Calculated properties

| Compound | Symmetry | Theory | Electron effective mass [m_e] |
|---|---|---|---|
| Li2Ba3CuAs3 | P3m1 | r²SCAN | 0.34 |